r²SCAN+rVV10 predicts that WTa2Ti3O14 in P21/m, no. 11 has a formation energy of -3.05 eV per atom.

DFT-r2SCAN predicts that SnTa2Hf5C6Sb in R3m, no. 160 has a formation energy of -0.83 eV per atom.